First-principles data

molybdenum interstitial in amorphous GeSe₂, charge state +1, EF at midgap, averaged over the lowest-energy site of each cell; HSE06 on r2SCAN geometries (remark: not checked against measurements; a learned potential made the glass; the guest binds to a flaw of the glass in some cells; the glass settled further in some cells); solution energy (against a free Mo atom): -5.10 eV
ruthenium interstitial in amorphous LaAlO₃, charge state +4, EF at midgap, averaged over the lowest-energy site of each cell; PBEsol on r2SCAN geometries (remark: not checked against measurements; a learned potential made the glass); solution energy (against bulk Ru): 4.46 eV; solution energy (against a free Ru atom): -3.31 eV
amorphous TiO2, one H2O molecule, at one cell's lowest site, centred 2.18 Å from the nearest atom of the undisturbed glass, closest contact H to O 1.60 Å; rev-vdW-DF2 on r2SCAN+rVV10 geometries (remark: not checked against measurements; a learned potential made the glass; for the intact gas, which may also react with the glass); solution energy (from the free gas, negative if bound): -0.37 eV
hydrogenated amorphous silicon carbide (SiC:H) with 42% H (modelled as Si40C44H60), one N2 molecule, at one cell's lowest site, centred 2.9 Å from the nearest atom of the undisturbed glass, closest contact N to H 2.61 Å; rev-vdW-DF2 on r2SCAN+rVV10 geometries (remark: not checked against measurements; the glass is a bond-switching model); solution energy (from the free gas, negative if bound): -0.33 eV
amorphous-phase Si₄O₅N₂, one CO molecule, site of lowest insertion energy in one supercell, nearest atom of the unperturbed glass 2.68 Å from its center, tightest contact C–O 2.64 Å; rev-vdW-DF2 on r2SCAN+rVV10 geometries (remark: not checked against measurements; a learned potential made the glass; for the intact gas, which may also react with the glass); solution energy (from the free gas, negative if bound): -0.07 eV
hexagonal WC in P6̄m2, Si interstitial defect; PBEsol on r2SCAN geometries (remark: not checked against measurements); solution energy (against bulk Si): 5.53 eV
an extra La atom in amorphous Al2SiO5, charge +3, Fermi level at mid-gap, mean over cells' lowest sites; DD-PBE0 on r2SCAN geometries (remark: not checked against measurements; a learned potential made the glass); solution energy (against a free La atom): -9.09 eV
extra Bi atom in fluorosilicate glass (SiOF) with 7% F, net charge 0, mean of per-cell minimum-energy sites; r2SCAN+rVV10 on r2SCAN geometries (remark: not checked against measurements; the glass is a bond-switching model); solution energy (against bulk Bi): 2.29 eV; solution energy (against a free Bi atom): -0.25 eV
WSi2 in I4/mmm, Ag on Si's site, rich limits set by the pure elements or spontaneous vacancies, ignoring other compounds; r2SCAN (remark: not checked against measurements; may not be converged with the cell's size); solution energy (W-rich, Ag from bulk Ag): 2.37 eV; solution energy (Si-rich, Ag from bulk Ag): 2.84 eV
ruthenium interstitial in amorphous Si₃N₄, net charge 0, mean of per-cell minimum-energy sites; PBEsol on r2SCAN geometries (remark: not checked against measurements; a learned potential made the glass; the guest binds to a flaw of the glass in some cells); solution energy (against bulk Ru): 2.54 eV; solution energy (against a free Ru atom): -5.23 eV
an extra K atom in amorphous Ti42C17N41, relaxed from the largest voids, mean over sites; PBEsol on r2SCAN geometries (remark: not checked against measurements; a learned potential made the glass); solution energy (against bulk K): 0.81 eV
tetragonal Al₂Cu in I4/mcm, sulfur trapped by the copper vacancy, S adjacent to 5 Al and 1 Cu, one Al_Cu antisite formed by Al vacating its own site, E_f(vacancy) included, S source: H₂S (releasing H₂), reference state for removed Cu: pure element; r2SCAN (remark: not checked against measurements); solution energy (without zero-point energy): 1.22 eV; solution energy (with zero-point energy): 1.13 eV